Computed values

Formula  Symmetry  Case  Method  Remark  Result
(Ga, V)-codoped t-Hf0.5Zr0.5O2 (P42/nmc) with dopants on 9.38% and 9.38% of cation sites, respectively  -  zero pressure, one Hf13Zr13Ga3V3O64 SQS  r²SCAN+rVV10  this method missed its lab check; the tetragonal cell is distorted, and is tetragonal only on average  relative energy with respect to the ferroelectric Pca2_1 phase -39.0 meV per formula unit
monoclinic HfO2(010) film with Mo(110) top and bottom electrodes and 5.6 × 10¹⁴ cm⁻² of extra oxygen  -  interstitial H (4.1 Å into the monoclinic HfO2(010) from the electrode's outer plane; nearest its centre are H at 0.0 Å, Hf at 2.1 Å and Hf at 2.2 Å) in a stack  PBEsol on r²SCAN geometries  atoms' shifts narrowly missed their lab check; one small model of the interface; includes a wider rearrangement of the stack; atoms move off their sites  initial-state shift in the 1s binding energy of one oxygen atom caused by the defect centered 3.4 Å away -0.01 eV; defect-induced ΔE_B(O 1s) (initial state, one atom 3.5 Å from the defect center, lower of 2 distinct values there) -0.03 eV; defect-induced O 1s XPS binding energy shift in the initial-state approximation for the one atom of the higher-valued of 2 types located 3.5 Å from the center of the defect 0.09 eV; initial-state shift in the 1s binding energy of one oxygen atom caused by the defect centered 3.6 Å away -0.02 eV
InAl3As4  #215  Zn incorporated on the Al sublattice (Zn_Al), alloy with ordered site occupancies  r²SCAN with HSE06 band edges  this method missed its lab check  max. stable charge state q 0.00 e; q_min (lowest stable charge state) -1 e
Si–O bond cleavage in Si(OH)2F-OSi(OH)3 (a cluster model of SiO2) by H3PO4 in aqueous solution  -  associative attack at 1 molar etchant, with 2 more water molecules included explicitly  ωB97M-V/SMD//B3LYP-D4  this method missed its lab check; the change with temperature is unreliable  ΔG‡(80 °C, largest rise from reactants or any earlier minimum) 61.0 kJ mol⁻¹; log10 of the pseudo-first-order Eyring rate constant per bond in s⁻¹ at 80 °C and 1 mol/L etchant 3.8; ΔG‡(160 °C, largest rise from reactants or any earlier minimum) 78.8 kJ mol⁻¹; log10 of the pseudo-first-order Eyring rate constant per bond in s⁻¹ at 160 °C and 1 mol/L etchant 3.5
a shorted capacitor of polar (Pca21) Hf0.5Zr0.5O2 (001) between O-ended IrO2(100) electrodes  -  8 cation planes thick, ordered alloy, rutile IrO2 strained to fit the film, abrupt single-domain model, polarization counted from cubic fluorite, with 1/2 O removed and 1/2 F added for each outermost cation at its top interface, polarized toward the top interface  RPBE on r²SCAN+rVV10 geometries  not checked against measurements; an electrode reconstructed; the film became distorted at an interface; the reference film became distorted at an interface; includes any change in the interface's reconstruction  energy change from the stoichiometric interface (relative to O2 and F2 at 0 K, uncorrected) -0.84 eV per O replaced
HfZrO4  #7  Ga-vacancy pair (Ga_Hf–V_O), O site, CN = 2 Hf + 1 Zr, ⟨d⟩ = 2.11 Å, M = 0 μB (q = +1) and 1 μB (q = 0), metastable geometry for q = +1  DD-r²SCAN + one-dimensional multiphonon theory with HSE06 coupling  one charge is never the lowest (negative U); such values missed their lab check badly, and real capture can be far faster  direct MPE electron capture cross section at 300 K (initial charge +1) 1.3e-15 cm²
monoclinic ZrO2  P21/c  F on O's site next to Y on Zr's site, in its lowest form at each charge  HSEsol  the supercell may bias an open shell's anisotropy; unreliable, as a carrier is only weakly bound; not checked against measurements  lowest eigenvalue of the elastic dipole tensor in charge state -1, with the Fermi level at the VBM (positive for lattice expansion) 8.4 eV; intermediate principal double-force moment of the defect (elastic dipole, positive = expansive), charge -1, Fermi level at the top of the valence band 9.2 eV; elastic dipole tensor, max. principal value (q = -1, E_F at VBM, > 0 for expansion) 14.3 eV
gaseous ZnMe2(NH3)  -  name: amminedimethylzinc  binary-encounter-Bethe (BEB) theory on G0W0 levels//ωB97X-D3(BJ)  this method missed its lab check  maximum total electron ionization cross section σ_max 13.4 Å²
CH3CH2I* → CH2CH2I* + H* on Ir(111) at a MeCp precoverage of 1.9 nm⁻²  -  supercell area of 1.61 nm²  harmonic transition-state theory on r²SCAN+rVV10//rev-vdW-DF2  the same calculation in rev-vdW-DF2 missed its lab check on clean surfaces' barriers; further bonds break past the saddle  log10 of the rate constant of the forward reaction in s⁻¹ at 200 °C 9.8; log10 of the rate constant of the forward reaction in s⁻¹ at 300 °C 10.3; log10 of the rate constant of the forward reaction in s⁻¹ at 400 °C 10.7; log10 of the reverse reaction rate per site in s⁻¹ at unit coverages and 300 °C 9.0
β-Ga2O3  C2/m  Li on Ga's site next to interstitial H, charge 0, spin 1/2, on the Ga site with 4 O at a mean 1.84 Å, about C1 symmetry, nucleus: O with 2 Ga at 1.89 to 2.00 Å and 1 Li at 1.90 Å, with the most spin  HSE06 hybrid DFT  -  ¹⁷O isotropic hyperfine coupling constant -60.0 MHz; ¹⁷O dipolar hyperfine coupling T (A∥ = a_iso + 2T) -126 MHz; quadrupolar coupling constant χ of oxygen-17 -12.5 MHz; η 0.55; Voronoi spin population of the atom 0.822 electrons; local s-channel spin population (PAW-sphere projection) 0.013 electrons
Ge  -  W on a lattice site (W_Ge), at the measured lattice, charge -1, spin 1/2, about D2d symmetry, nucleus: W with 4 Ge at 2.44 to 2.45 Å, part of the defect and with the most spin  PBEsol on HSE06 geometries  transition-metal guests' couplings missed their lab check; much of the isotropic part may be the PAW potential's error; the PAW potential made test molecules' isotropic parts too large; the orbital term is left out, and may be large; the isotropic part lacks core polarization  ¹⁸³W isotropic hyperfine coupling constant -16.5 MHz
amorphous In-Ga-Zn oxide (In:Ga:Zn = 1:4:1)  -  O atom (bonded to 1 In and 2 Ga at 1.82 to 2.16 Å), defect-free, quenched sample 7  r2SCAN meta-GGA  such values missed their lab check; a learned potential made the glass  ¹⁷O quadrupole coupling constant (C_Q) 4.95 MHz; quadrupole asymmetry parameter η 0.22